Simulation summary

r2SCAN+rVV10 shifted to the HSE06 gap predicts that C13H22N2O in P-1, No. 2 has a 589 nm refractive index along an indicatrix axis inclined at 44° to a of 1.60, an index of refraction at 589 nm for light polarized 32° from the c-axis of 1.63 and a 589 nm refractive index along an indicatrix axis inclined at 54° to a of 1.68.
r2SCAN+U shifted to the HSE06 gap predicts that TlAg2CoF8 in P2/m, No. 10 has an index of refraction at 589 nm for light polarized 44° from the c-axis of 1.79, a RI at 589 nm (along b) of 1.99 and a 589 nm refractive index along an indicatrix axis inclined at 45° to a of 2.79.
r2SCAN+U shifted to the HSE06 gap gives orthorhombic Ni3(AsO4)2 a real part of the refractive index for E ∥ a at 589 nm of 1.98, a RI at 589 nm (along b) of 1.95 and a refractive index at 589 nm for light polarized along c of 1.98.
r2SCAN shifted to the HSE06 gap predicts that CaAlF5 in Immm, No. 71 has a real part of the refractive index for E ∥ a at 589 nm of 1.38, a RI at 589 nm (along b) of 1.37 and a refractive index at 589 nm for light polarized along c of 1.38.
r2SCAN+U+rVV10 shifted to the HSE06 gap gives Cs3Mo2Br9 in P63/mmc, No. 194 an index of refraction at 589 nm for light polarized perpendicular to the c-axis of 2.01 and a refractive index at 589 nm for light polarized along c of 2.03.
r2SCAN+rVV10 shifted to the HSE06 gap predicts that Rb2ZnPH in P21/m, No. 11 has a refractive index at 589 nm for light polarized along c of 2.21, a refractive index at 589 nm normal to the bc plane of 2.37 and a RI at 589 nm (along b) of 2.87.
r2SCAN shifted to the HSE06 gap predicts that K4Eu2UGe4O16 in P-1, No. 2 has a refractive index for 589 nm light polarised at an angle of 42° to the b-axis of 1.68, an index of refraction at 589 nm for light polarized 34° from the c-axis of 1.69 and a 589 nm refractive index along an indicatrix axis inclined at 29° to a of 1.72.
r2SCAN+U+rVV10 shifted to the HSE06 gap predicts that Rb3Mn2I2Cl5 in I4/mmm, No. 139 has an index of refraction at 589 nm for light polarized perpendicular to the c-axis of 1.83 and a refractive index at 589 nm for light polarized along c of 1.87.
r2SCAN shifted to the HSE06 gap predicts that UO2(H3PO2)(H2PO2)2 in P212121, No. 19 has a real part of the refractive index for E ∥ a at 589 nm of 1.66, a RI at 589 nm (along b) of 1.72 and a refractive index at 589 nm for light polarized along c of 1.68.
r2SCAN shifted to the HSE06 gap predicts that Tl2CoNp3O12 in C2/m has a RI at 589 nm (along b) of 2.30, an index of refraction at 589 nm for light polarized 59° from the c-axis of 2.34 and a 589 nm refractive index along an indicatrix axis inclined at 29° to a of 2.40.
r2SCAN+rVV10 shifted to the HSE06 gap predicts that NaTlF2 in P4/nmm, No. 129 has an index of refraction at 589 nm for light polarized perpendicular to the c-axis of 2.00 and a refractive index at 589 nm for light polarized along c of 1.91.
r2SCAN shifted to the HSE06 gap gives Na3PdGa3O8 in R-3m, No. 166 an index of refraction at 589 nm for light polarized perpendicular to the c-axis of 2.10 and a refractive index at 589 nm for light polarized along c of 1.89.
r2SCAN+rVV10 shifted to the HSE06 gap gives FrNa5As2 in Immm, No. 71 a real part of the refractive index for E ∥ a at 589 nm of 3.20, a RI at 589 nm (along b) of 2.63 and a refractive index at 589 nm for light polarized along c of 3.34.
r2SCAN shifted to the HSE06 gap gives wurtzite-stannite Cu2CdSnS4 a real part of the refractive index for E ∥ a at 589 nm of 2.78, a RI at 589 nm (along b) of 2.98 and a refractive index at 589 nm for light polarized along c of 2.99.
r2SCAN shifted to the HSE06 gap gives Cu2ZnSnSeS3 in P1, No. 1 an index of refraction at 589 nm for light polarized 25° from the c-axis of 3.26, a 589 nm refractive index along an indicatrix axis inclined at 45° to a of 3.33 and a refractive index for 589 nm light polarised at an angle of 45° to the b-axis of 3.38.
r2SCAN shifted to the HSE06 gap gives Y2O2Se in P63/mmc an index of refraction at 589 nm for light polarized perpendicular to the c-axis of 2.30 and a refractive index at 589 nm for light polarized along c of 2.34.